Simulation summary

1. Rb3TeO4F in P-43m: r²SCAN total (electronic + ionic) dielectric constant 6
2. Ca5MgP4 in Pm: r2SCAN+rVV10 total (electronic + ionic) dielectric constant 15
3. calcite-type gallium orthoborate in R-3c: r²SCAN total (electronic + ionic) dielectric constant 10
4. ScGa2AsO6 in P-3: r2SCAN+D4 total (electronic + ionic) dielectric constant 11
5. La2Cu2O2SeS in P4mm: HSE06 total (electronic + ionic) dielectric constant 20
6. Y2SiO4(CN2) in P-1: r2SCAN+rVV10 total (electronic + ionic) dielectric constant 12
7. ScCl2F in Immm: r²SCAN total (electronic + ionic) dielectric constant 8
8. bismuth orthotantalate in C2/c: PBEsol total (electronic + ionic) dielectric constant 46; vs expt.: BiTaO4 (phase not stated): static permittivity 43.5 (ceramic, microwave frequency)